Calculations on Sn on the Ga site adjacent to Si on the Ga site (Sn(Ga)–Si(Ga)) in wurtzite GaN (P63mc) with hybrid DFT (HSE06) (remark: shallow levels aren't counted) yield an only stable charge state of 2 e.

Calculations on H at an interstitial site adjacent to B on the Si site (H(i)–B(Si)) in zincblende SiGe (F-43m) (ordered alloy structure) with hybrid DFT (HSE06) (remark: B_Si–H_i(0) can rearrange into a lower defect; shallow levels aren't counted) yield an only stable charge state of 0 e.

With hybrid DFT (HSE06), we obtain for Ge on the Ga site adjacent to Al on the Ga site (Ge(Ga)–Al(Ga)) in beta-Ga2O3 (remark: shallow levels aren't counted) an only stable charge state of 1 e.

Calculations on Se on the As site adjacent to C on the As site (Se(As)–C(As)) in zincblende GaAs with hybrid DFT (HSE06) (remark: shallow levels aren't counted) yield an only stable charge state of 0 e.

Calculations on Li on the Zn site adjacent to Al on the Zn site (Li(Zn)–Al(Zn)) in zincblende ZnSe (F-43m) with hybrid DFT (HSE06) (remark: shallow levels aren't counted) yield an only stable charge state of 0 e.

With hybrid DFT (HSE06), we obtain for substitutional Sn adjacent to substitutional Ga (Sn(Ge)–Ga(Ge)) in diamond-cubic Ge (Fd-3m) (remark: shallow levels aren't counted) an only stable charge state of -1 e.

Calculations on H at an interstitial site adjacent to P on the Te site (H(i)–P(Te)) in cubic CdTe with hybrid DFT (HSE06) (remark: shallow levels aren't counted) yield an only stable charge state of 0 e.

Calculations on S on O's site next to interstitial Li in wurtzite ZnO (P63mc) with hybrid DFT (HSE06) (remark: shallow levels aren't counted) yield an only stable charge state of 1 e.